Computed values

In-Ga-Zn oxide (amorphous, 5:1:3 metal atomic ratio), O atom (bonded to 3 In; 3.67 Å from the defect) at interstitial H (charge -1; as H on metal; nearest metals Zn at 1.7 Å, In at 1.9 Å, In at 2.9 Å, Zn at 3.1 Å and In at 3.5 Å)
functional: r²SCAN
remark: not checked against measurements; a learned potential made the glass; usually not the lowest form at this charge; includes a lasting rearrangement of the glass; without the cell's charged background, about 0.2 eV higher per unit of positive charge; with the core hole its sign may differ
initial-state O 1s binding-energy shift (relative to its element's mean in the defect-free film): -0.86 eV
initial-state O 1s binding-energy shift (relative to the same atom without the defect): -0.01 eV

gaseous RuF3(NH2)⁺, doublet, cation of: amidotrifluororuthenium
functional: ωB97X-D3(BJ)
Hirshfeld charge on the Ru atom: 1.09 e
least positive Hirshfeld charge on one F atom: -0.13 e
most positive Hirshfeld charge on one F atom: -0.12 e
Hirshfeld charge on the amido ligand: 0.29 e
Hirshfeld spin population on the Ru atom: 0.68
lowest Hirshfeld spin population on one F atom: 0.09

InGaZnO$_4$ (amorphous), O atom (bonded to 1 In and 2 Ga; 3.93 Å from the defect) at an O vacancy holding two H (charge +2; as one H on metal and a hydroxyl; the missing O was bonded to 2 In and 1 Zn; nearest metals In at 2.0 Å, In at 2.3 Å, Zn at 2.7 Å, Ga at 3.4 Å and Ga at 3.6 Å)
functional: HSE06 on r2SCAN geometries
remark: such values missed their lab check; a learned potential made the glass; the structure isn't a minimum in HSE06
quadrupole coupling C_Q of ¹⁷O: 4.37 MHz

amorphous indium-zinc oxide (1:5 In:Zn), In atom (bonded to 5 O; 3.64 Å from the defect) at an O vacancy holding one H (charge +1; as H on metal; the missing O was bonded to 4 Zn; nearest metals Zn at 1.9 Å, Zn at 2.0 Å, Zn at 2.0 Å, Zn at 2.8 Å and Zn at 3.1 Å)
functional: LAK on r2SCAN geometries
remark: such values missed their lab check, which had only other elements; a learned potential made the glass
quadrupole coupling C_Q of ¹¹⁵In: -185 MHz